DFT results

When Ca₄PCl₅ (space group C2/m) is calculated with hybrid DFT (HSE06) (remark: doubtful), the average electron effective mass is 0.56 m₀.

When Pd₂Te₂IBr₃ (space group Pm) is calculated with r2SCAN+D3(BJ) (remark: doubtful: the gap is so narrow that the bands may be inverted), the average electron effective mass is 0.50 m₀.

When Mg3BeSTe3 (space group R3m) is calculated with DFT (r2SCAN), the average electron effective mass is 0.28 m₀.

We ran TM on Ba₂Sc₂Ag₂SeS₅ (space group Cm) and found that its average electron effective mass is 0.53 m₀.

When Cu2CdIn2Se3S2 (space group Cm) is calculated with hybrid DFT (HSE06), the average electron effective mass is 0.11 m₀.

We ran TASK on AgAlSTe (space group I2₁2₁2₁) and found that its average electron effective mass is 0.27 m₀.

We ran DFT-PBEsol on Ag₂ZnSiSe₄ (space group I-4) and found that its average electron effective mass is 0.09 m₀.

We ran rVV10 on P₂S₃ (space group Pnma) and found that its average electron effective mass is 0.36 m₀.

When Ca6Te2S3Se (space group C2) is calculated with DFT (r2SCAN) (remark: doubtful), the average electron effective mass is 0.41 m₀.

We ran DFT (r2SCAN) on Sr2AlNbO6 (space group I4/m) (remark: doubtful) and found that its average electron effective mass is 0.95 m₀.

When NaBa₂AgBr₆ (space group R3) is calculated with r2SCAN+D3(BJ)-ATM, the average electron effective mass is 0.38 m₀.

We ran DFT-PBEsol on SnPbSi₂O₈ (space group P2/m) and found that its average electron effective mass is 0.23 m₀.